Simulation summary

C3≡Si• center with its central Si replaced by N near the polar-face 4H-SiC/SiO2 interface, 0.8 Å into the 4H-SiC from interface 1, the Si face, (0001), of 4H-SiC against SiO2
functional: HSE06
remark: one site in one model; this method missed its lab check
(+1/0) charge transition level above the VBM of 4H-SiC: 0.84 eV